First-principles data

* SrCaAl2Si2O8F2 (space group C2), -0.75% biaxial strain in the (010) plane: GW (G0W0 from r2SCAN) computed minimum vertical band gap 8.267 eV
* trigonal RaMgPH (space group P3m1), +1% (0001) biaxial strain, out-of-plane dimension fixed: HSEsol computed minimum vertical band gap 2.991 eV, ΔE vs. the undeformed cell 1.790 meV atom⁻¹, avg. in-plane stress (+ = tension) 1.383 GPa
* trigonal BaCaZn2Ge2 (space group P-3m1): PBEsol lowest zone-center optical phonon frequency (negative if imaginary) 56.54 cm-1
* monoclinic SrPdO3 (space group C2/m): vdW-DF (remark: without LO-TO splitting) highest phonon wavenumber at q = 0 (without LO–TO splitting) 567 cm-1
* trigonal InSiO3 (space group P-31m): AFQMC cohesive energy 5.289 eV atom⁻¹
* NbWMo2 (space group P4/mmm): r2SCAN lattice parameter a 4.512 Å, cell length c 3.190 Å, crystallographic density D_x 11.98 g cm⁻³, avg. NN distance r_NN 2.763 Å
* Cs2SrMnI6 (space group Fm-3m): r2SCAN formation enthalpy -1.69 eV atom⁻¹
* orthorhombic Ti2Rh4SiGe (space group Cmmm): r2SCAN (remark: doubtful: the cell and its end members may not have kept one structure) excess enthalpy over a mechanical mixture of I4/mmm TiRh2Si and I4/mmm TiRh2Ge 1.708 meV atom⁻¹
* trigonal MgAg2Te2 (space group P-3m1): LDA (VWN) computed minimum vertical band gap 0.403 eV
* hexagonal TaNiGe (space group P-6m2): MACE-MPA-0 (machine-learned potential) second-order elastic constant C44 113.5 GPa, ν_H 0.347, polycrystalline P-wave velocity 5.266 km s⁻¹, polycrystalline transverse sound velocity 2.550 km s⁻¹, Debye temperature from elastic constants 352.4 K
* orthorhombic CdZnSeTe (space group Pmm2), (001) in-plane biaxial strain of +3%: PBEsol computed band-gap energy 0.53 eV
* monoclinic TiAg2Al3 (space group Pm): r2SCAN mean atomic volume 16.3 Å3/atom
* monoclinic Ru3Zn2Ge (space group P2/m): r2SCAN+SOC mean atomic volume 13.4 Å3/atom
* tetragonal Ge6MoWCo4 (space group I4/mmm): PBEsol lowest zone-center optical phonon frequency (negative if imaginary) 50.38 cm-1
* orthorhombic PtNiGeSi (space group Pmm2): PBEsol+DMFT maximum PM-phase persistent d-shell moment 0.022 Bohr magnetons, maximum instantaneous local moment of a d shell 0.979 Bohr magnetons, QP mass enhancement 1.079
* orthorhombic YGaTe2 (space group Amm2): r2SCAN Debye temperature from elastic constants 261.5 K